Simulation summary

* trigonal BaSi2, -0.8% uniaxial deformation along [11-20]: PBEsol density of states within about 0.2 eV of the Fermi level 0.362 states/eV per atom, mean Fermi velocity 5.928 10⁵ m/s, Drude plasma energy (mean over directions) 4.031 eV, resistivity times mean free path, ρλ (mean over directions) 20.97 10⁻¹⁶ Ω m², energy relative to the unstrained cell 0.482 meV/atom, uniaxial stress, positive in tension -0.771 GPa
* Y5N4 (R-3m, #166): HSE06+D3(BJ) volume 16.0 Å³ per atom
* Sr2Zn2In2GaSn3 (C2, #5): PBEsol formation energy -0.34 eV per atom
* Nb2VRh (P4/mmm, #123): RPA@r2SCAN formation energy -0.24 eV per atom
* Cd5HgS4Se2 (C2): rVV10 volume 24.2 Å³ per atom
* CoNi2Fe3 (C2/m): PBEsol theoretical band gap 0.00 eV
* Sc4As3Se (Cmmm, #65): r²SCAN volume 20.5 Å³ per atom
* HfNbRuZn (I4/mmm, #139): HSE06 theoretical band gap 0.00 eV
* CaCu2SiSe2Te2 (C2, #5): r²SCAN theoretical smallest direct gap 1.206 eV
* hexagonal W2N3: vdW-DF-cx density of states within about 0.2 eV of the Fermi level 0.402 states/eV per atom
* GeSSe (I212121, #24): PET-MAD-S 1.6 (machine-learned potential) shear modulus (Hill average) 14.97 GPa, Young's modulus (Hill average) 36.73 GPa, Poisson's ratio (Hill average) 0.227, longitudinal speed of sound in a polycrystal 3.303 km/s, transverse speed of sound in a polycrystal 1.964 km/s, elastic Debye temperature 218.0 K
* AgCuAl2S2Te2 (C2, #5): PBEsol bulk modulus 64 GPa